Within r²SCAN, an In atom (bonded to 6 O; 2.96 Å from the defect) at interstitial H (charge -1; as a hydroxyl; nearest metals In at 2.5 Å, In at 2.5 Å, In at 2.8 Å, In at 3.0 Å and In at 3.3 Å) in amorphous indium-gallium oxide (3:1 In:Ga) (remark: not checked against measurements; a learned potential made the glass; it may ionize in a larger cell; metals trap two of the electrons, and in HSE06 such forms are almost never as stable as charge +1; includes a lasting rearrangement of the glass; without the cell's charged background, about 0.2 eV higher per unit of positive charge; with the core hole its sign may differ) is found to have an initial-state chemical shift of the In 1s binding energy from its mean in the defect-free film of -0.04 eV and an In 1s binding energy shift in the initial-state approximation, relative to the same atom without the defect of 0.02 eV.
An In atom (bonded to 6 O; 2.69 Å from the defect) at interstitial H (charge -1; as a hydroxyl; nearest metals In at 2.6 Å, In at 2.7 Å, In at 2.7 Å, In at 2.9 Å and In at 3.5 Å) in In2O3 in the amorphous state was studied in r²SCAN (remark: not checked against measurements; a learned potential made the glass; it may ionize in a larger cell; metals trap two of the electrons, and in HSE06 such forms are almost never as stable as charge +1; includes a lasting rearrangement of the glass; without the cell's charged background, about 0.2 eV higher per unit of positive charge; with the core hole its sign may differ), where its initial-state chemical shift of the In 1s binding energy from its mean in the defect-free film equals 0.33 eV and its In 1s binding energy shift in the initial-state approximation, relative to the same atom without the defect equals 0.26 eV.
An In atom (bonded to 6 O; 3.26 Å from the defect) at interstitial H (charge -1; as a hydroxyl; nearest metals Ga at 2.4 Å, In at 2.7 Å, In at 2.7 Å, In at 2.9 Å and In at 3.1 Å) in a-In–Ga–Zn–O with cation ratio In:Ga:Zn = 4:1:1 was studied in r²SCAN (remark: not checked against measurements; a learned potential made the glass; metals trap two of the electrons, and in HSE06 such forms are almost never as stable as charge +1; includes a lasting rearrangement of the glass; without the cell's charged background, about 0.2 eV higher per unit of positive charge; with the core hole its sign may differ), where its initial-state chemical shift of the In 1s binding energy from its mean in the defect-free film equals 0.06 eV and its In 1s binding energy shift in the initial-state approximation, relative to the same atom without the defect equals 0.20 eV.
Within r²SCAN, an In atom (bonded to 6 O; to 5 O without the defect; 2.55 Å from the defect) at interstitial H (charge +1; as a hydroxyl; nearest metals In at 2.3 Å, In at 2.6 Å, In at 2.7 Å, In at 2.9 Å and In at 3.3 Å) in a-In–Ga–Zn–O with cation ratio In:Ga:Zn = 3:1:1 (remark: not checked against measurements; a learned potential made the glass; includes a lasting rearrangement of the glass; without the cell's charged background, about 0.2 eV higher per unit of positive charge; with the core hole its sign may differ) is found to have an initial-state chemical shift of the In 1s binding energy from its mean in the defect-free film of -0.60 eV and an In 1s binding energy shift in the initial-state approximation, relative to the same atom without the defect of -0.17 eV.
Within r²SCAN, an In atom (bonded to 5 O and 1 H; to 6 O without the defect; 2.17 Å from the defect) at an O vacancy holding one H (charge +1; as H on metal; the missing O was bonded to 2 In and 1 Ga; nearest metals Ga at 1.9 Å, In at 2.1 Å, In at 2.2 Å, In at 3.4 Å and In at 3.6 Å) in amorphous In-Ga oxide (In:Ga = 2:1) (remark: not checked against measurements; a learned potential made the glass; without the cell's charged background, about 0.2 eV higher per unit of positive charge; with the core hole its sign may differ) is found to have an initial-state chemical shift of the In 1s binding energy from its mean in the defect-free film of 0.10 eV and an In 1s binding energy shift in the initial-state approximation, relative to the same atom without the defect of 0.47 eV.
An In atom (bonded to 5 O and 1 H; to 6 O without the defect; 1.93 Å from the defect) at interstitial H (charge -1; as H on metal; nearest metals In at 1.8 Å, In at 1.9 Å, Zn at 2.8 Å, Ga at 2.9 Å and Zn at 3.2 Å) in a-In–Ga–Zn–O with cation ratio In:Ga:Zn = 5:1:3 was studied in r²SCAN (remark: not checked against measurements; a learned potential made the glass; usually not the lowest form at this charge; without the cell's charged background, about 0.2 eV higher per unit of positive charge; with the core hole its sign may differ), where its initial-state chemical shift of the In 1s binding energy from its mean in the defect-free film equals -0.20 eV and its In 1s binding energy shift in the initial-state approximation, relative to the same atom without the defect equals 0.27 eV.
Within r²SCAN, an In atom (bonded to 6 O; 3.67 Å from the defect) at interstitial H (charge +1; as a hydroxyl; nearest metals Zn at 2.2 Å, Zn at 2.6 Å, Ga at 2.7 Å, Ga at 2.8 Å and In at 2.9 Å) in a-In–Ga–Zn–O with cation ratio In:Ga:Zn = 1:2:1 (remark: not checked against measurements; a learned potential made the glass; without the cell's charged background, about 0.2 eV higher per unit of positive charge; with the core hole its sign may differ) is found to have an initial-state chemical shift of the In 1s binding energy from its mean in the defect-free film of 0.01 eV and an In 1s binding energy shift in the initial-state approximation, relative to the same atom without the defect of 0.20 eV.
An In atom (bonded to 5 O; 3.66 Å from the defect) at an O vacancy (charge +2; the missing O was bonded to 3 In; nearest metals In at 2.0 Å, In at 2.5 Å, In at 3.4 Å, In at 3.5 Å and In at 3.7 Å) in amorphous indium-zinc oxide (2:1 In:Zn) was studied in r²SCAN (remark: not checked against measurements; a learned potential made the glass; without the cell's charged background, about 0.2 eV higher per unit of positive charge; with the core hole its sign may differ), where its initial-state chemical shift of the In 1s binding energy from its mean in the defect-free film equals 0.15 eV and its In 1s binding energy shift in the initial-state approximation, relative to the same atom without the defect equals -0.02 eV.
An In atom (bonded to 5 O and 1 H; to 5 O without the defect; 2.10 Å from the defect) at two interstitial H from a split H2 (charge 0; as one H on metal and a hydroxyl; the metals nearest to either H are Zn at 1.7 Å, In at 2.1 Å, Zn at 2.5 Å, Zn at 2.5 Å and In at 2.7 Å) in amorphous InGaZnO4 (cooled at 270 K/ps) was studied in r²SCAN (remark: not checked against measurements; a learned potential made the glass; with the core hole its sign may differ), where its initial-state chemical shift of the In 1s binding energy from its mean in the defect-free film equals -0.32 eV and its In 1s binding energy shift in the initial-state approximation, relative to the same atom without the defect equals -0.09 eV.
An In atom (with a share of the trapped electrons; neighbours O at 2.15, 2.18, 2.33 and 2.50 Å; H at 2.40 Å; nearest metal Zn at 2.94 Å; 1.75 Å from the defect) at an O vacancy holding one H (charge -1; as H on metal; the missing O was bonded to 1 In and 3 Zn; nearest metals In at 1.7 Å, Zn at 1.9 Å, Zn at 2.0 Å, Zn at 2.2 Å and Zn at 3.1 Å) in amorphous indium-zinc oxide (1:3 In:Zn) was studied in r²SCAN (remark: not checked against measurements; a learned potential made the glass; it may ionize in a larger cell; metals trap two of the electrons, and in HSE06 such forms are almost never as stable as charge +1; without the cell's charged background, about 0.2 eV higher per unit of positive charge; with the core hole its sign may differ), where its initial-state chemical shift of the In 1s binding energy from its mean in the defect-free film equals 0.13 eV and its In 1s binding energy shift in the initial-state approximation, relative to the same atom without the defect equals 0.16 eV.
Within r²SCAN, an In atom (bonded to 4 O and 1 H; to 6 O without the defect; 1.91 Å from the defect) at an O vacancy holding one H (charge +1; as H on metal; the missing O was bonded to 4 In; nearest metals In at 2.0 Å, In at 2.3 Å, In at 2.5 Å, In at 2.9 Å and Zn at 3.4 Å) in amorphous indium-zinc oxide (5:1 In:Zn) (remark: not checked against measurements; a learned potential made the glass; without the cell's charged background, about 0.2 eV higher per unit of positive charge; with the core hole its sign may differ) is found to have an initial-state chemical shift of the In 1s binding energy from its mean in the defect-free film of 0.26 eV and an In 1s binding energy shift in the initial-state approximation, relative to the same atom without the defect of 0.40 eV.
An In atom (bonded to 5 O; to 6 O without the defect; 2.89 Å from the defect) at interstitial H (charge -1; as a hydroxyl; nearest metals Ga at 2.5 Å, Ga at 2.6 Å, Ga at 2.6 Å, In at 2.8 Å and In at 2.8 Å) in a-In–Ga–Zn–O with cation ratio In:Ga:Zn = 3:2:1 was studied in r²SCAN (remark: not checked against measurements; a learned potential made the glass; it may ionize in a larger cell; metals trap two of the electrons, and in HSE06 such forms are almost never as stable as charge +1; includes a lasting rearrangement of the glass; without the cell's charged background, about 0.2 eV higher per unit of positive charge; with the core hole its sign may differ), where its initial-state chemical shift of the In 1s binding energy from its mean in the defect-free film equals 0.44 eV and its In 1s binding energy shift in the initial-state approximation, relative to the same atom without the defect equals 0.06 eV.